Simulation summary

| formula | case | method | remark | mean static permittivity | static permittivity along a | static permittivity along b | static permittivity along c |
|---|---|---|---|---|---|---|---|
| rock-salt MgO with 1 Ti for Mg and 1 Mg vacancy in 16 formula units | lowest arrangement found, stress-free, space group I4/mmm, pseudocubic axes a ≤ b ≤ c, single domain at 0 K and fixed strain | r2SCAN+rVV10 with PBEsol's Born charges and ε∞ | this method missed its lab check; r2SCAN+rVV10 misses the rise in permittivity seen in real (Be,Mg)O films | 12.1 | 12.9 | 12.9 | 10.5 |